- cesium iodate (CsIO$_3$) in R3m, rhombohedral: r²SCAN+rVV10 formation energy from the elements -1.1 eV/atom [measured: CsIO3 (phase not stated): formation enthalpy -526.3 kJ/mol (298 K)]
- NiCuBe$_2$ in Fm-3m, cubic: r2SCAN meta-GGA total magnetic moment per atom 0.0 μ_B/atom
- Ba$_2$NiIrO$_6$ in R-3m, rhombohedral: r2SCAN meta-GGA maximum on-site magnetic moment 1.59 μB, magnetization 0.17 T, min(E$_{non}$-FM) − E$_{FM}$ -7 meV per magnetic atom
- FeVO3 in R-3: r²SCAN+U maximum on-site magnetic moment 3.87 μB, magnetization 0.69 T, min(E$_{non}$-FM) − E$_{FM}$ -182 meV per magnetic atom [measured: FeVO3 (phase not stated): saturation moment per atom 0.03 μB (4.2 K, at 11 kG, weak net moment, vibrating coil magnetometer)]
- Cs$_2$CrI$_4$ in Cmce, orthorhombic: r²SCAN+rVV10 fit to orders, mean field mean-field T$_C$ from exchange constants fitted to the energies of magnetic configurations 674 K
- Sr$_2$SiS$_4$ in Fd-3m, cubic: r²SCAN+rVV10 V/N 25 Å³/atom
- Ag2PbO2 in C2/c: r2SCAN meta-GGA shear modulus 16 GPa, elastic modulus 43 GPa
- hexagonal MgMnVTe₃ in P-6c2, double counting: following, kelvin: 600: PBEsol+DMFT at 600 K, paramagnetic calculated energy gap of the paramagnetic state from dynamical mean-field theory 0.6 eV, largest long-lived local moment along one axis in paramagnetic DMFT 4.8 μB, largest single-axis instantaneous local moment from dynamical mean-field theory 4.78 μB